DFT results

MgZnO2 [P3m1, #156] was studied in HSE06, where its ΔHf equals -2.13 eV atom⁻¹.

LiCdSb [F-43m] was studied in AFQMC on cohesion (against r²SCAN), where its ΔE_coh (AFQMC − DFT) equals 0.12 eV atom⁻¹.